## Al2SbAs (I-42d, no. 122)
diffusion Monte Carlo on cohesion (with LDA's fixed nodes) results
atomisation energy per atom calculated with diffusion QMC: 3.59 eV per atom

## CsSrI3 (Pnma)
diffusion Monte Carlo on cohesion (with LDA's fixed nodes) results
atomisation energy per atom calculated with diffusion QMC: 3.32 eV per atom

## Ba3(PO4)2 (R-3m, no. 166)
diffusion Monte Carlo on cohesion (with LDA's fixed nodes) results
atomisation energy per atom calculated with diffusion QMC: 5.87 eV per atom

## Cs4BaI6 (R-3c)
diffusion Monte Carlo on cohesion (with LDA's fixed nodes) results
atomisation energy per atom calculated with diffusion QMC: 3.13 eV per atom